Calculated properties

Task: estimate the r²SCAN result for the neutral niobium vacancy (V_Nb) (site 4 of 4) in TaNb₂P₃ in Cm (48-atom host supercell, chemical potentials taken from the elemental phases).
Answer: E_form 4.76 eV

Task: estimate the r²SCAN+SOC result for a (110)-oriented surface of Pd₂Cu in I4/mmm (film thickness 9.6 Å).
Answer: electron work function 5.00 eV

Task: estimate the GGA-PBEsol result for a neutral Li interstitial in RbHg2F5 in Immm (32-atom cell).
Answer: calculated widest gap in the density of states around E_F 1.315 eV and calculated E_gap (HOMO-LUMO) 0.000 eV

Q: What does mTASK give for gamma-TiCu?
A: The density of electronic states g(E) within roughly 0.4 eV on either side of the Fermi level is 0.521 states/eV per atom.